Computed values

CCHCH2CCCH2CH2CHO adsorbed on Ru(0001) by RPBE//rev-vdW-DF2 (remark: the same calculation in rev-vdW-DF2 missed its lab check) → formation energy w.r.t. CH$_{4}$(g) + H$_{2}$O(g) + H$_{2}$(g) 9.78 eV
CH2C(O)CHCCHC on the (111) surface of rhodium by rev-vdW-DF2 (remark: this method missed its lab check) → formation energy w.r.t. CH$_{4}$(g) + H$_{2}$O(g) + H$_{2}$(g) 6.06 eV